Computed values

[r2SCAN] (11-20) W2RuIr4Cu surface (P3m1), 5.5 Å thick: average nearest-neighbor distance ⟨dNN⟩ = 2.542 Å, film thickness (nucleus to nucleus) = 3.964 Å, shortest interatomic distance d_min = 2.498 Å
[r2SCAN] AuBi (P63/mmc), (10-10) surface, 7.9 Å film: average nearest-neighbor distance ⟨dNN⟩ = 2.843 Å, film thickness (nucleus to nucleus) = 6.279 Å, shortest interatomic distance d_min = 2.779 Å
[r2SCAN] ZrPd2Cu (Pmmn), (100) surface, 9.1 Å film: average nearest-neighbor distance ⟨dNN⟩ = 2.701 Å, film thickness (nucleus to nucleus) = 6.874 Å, shortest interatomic distance d_min = 2.689 Å
[r2SCAN] Hf4S4TeSe3, sheet: average nearest-neighbor distance ⟨dNN⟩ = 2.593 Å, thickness excluding van der Waals radii = 3.442 Å, cell parameter a = 7.464 Å, lattice parameter b = 12.90 Å, mean interatomic distance between tellurium and its 3 nearest neighbouring atoms = 2.895 Å, mean interatomic distance between selenium and its 3 nearest neighbouring atoms = 2.678 Å
[HSE06] (001) TlZnCl3 surface (C2/m), 9.7 Å thick: average nearest-neighbor distance ⟨dNN⟩ = 2.433 Å, film thickness (nucleus to nucleus) = 7.542 Å, shortest interatomic distance d_min = 2.219 Å
[PBEsol] (001) DySe surface (Fm-3m), 11.5 Å thick: average nearest-neighbor distance ⟨dNN⟩ = 2.818 Å, film thickness (nucleus to nucleus) = 8.883 Å, shortest interatomic distance d_min = 2.762 Å
[r2SCAN] (100) LaYO2Te surface (I4mm), 8.0 Å thick: average nearest-neighbor distance ⟨dNN⟩ = 2.398 Å, film thickness (nucleus to nucleus) = 8.292 Å, shortest interatomic distance d_min = 2.143 Å
[r2SCAN] NiBiO4 (I41md), (110) surface, 7.1 Å film: average nearest-neighbor distance ⟨dNN⟩ = 1.907 Å, film thickness (nucleus to nucleus) = 6.648 Å, shortest interatomic distance d_min = 1.821 Å
[r2SCAN] (110) ScRh4 surface (I4/m), 12.9 Å thick: average nearest-neighbor distance ⟨dNN⟩ = 2.625 Å, film thickness (nucleus to nucleus) = 11.71 Å, shortest interatomic distance d_min = 2.590 Å
[r2SCAN] (10-10) MgCu5 surface (R32), 5.2 Å thick: average nearest-neighbor distance ⟨dNN⟩ = 2.448 Å, film thickness (nucleus to nucleus) = 4.418 Å, shortest interatomic distance d_min = 2.374 Å
[HSE06] (001) InAlSe2 surface (C2/c), 7.4 Å thick: average nearest-neighbor distance ⟨dNN⟩ = 2.497 Å, film thickness (nucleus to nucleus) = 6.008 Å, shortest interatomic distance d_min = 2.248 Å
[r2SCAN] (100) SrPtAgGa2 surface (P4/nmm), 8.8 Å thick: average nearest-neighbor distance ⟨dNN⟩ = 2.670 Å, film thickness (nucleus to nucleus) = 7.087 Å, shortest interatomic distance d_min = 2.451 Å